Calculations on a Ga atom (bonded to 4 O; to 5 O without the defect; 2.42 Å from the defect) at an O vacancy (charge +2; the missing O was bonded to 3 Ga and 1 Zn; nearest metals Ga at 2.1 Å, Zn at 2.3 Å, Ga at 2.4 Å, Ga at 2.4 Å and Ga at 3.1 Å) in amorphous InGaZnO₄ with a low mass density of 5.53 g cm⁻³ with r²SCAN (remark: not checked against measurements; a learned potential made the glass; without the cell's charged background, about 0.2 eV higher per unit of positive charge; with the core hole its sign may differ) yield an initial-state gallium 1s core-electron binding energy minus its mean value in the film without defects of 0.45 eV and an initial-state Ga 1s core-level shift (CLS) from the same atom's binding energy in the pristine structure of 0.37 eV.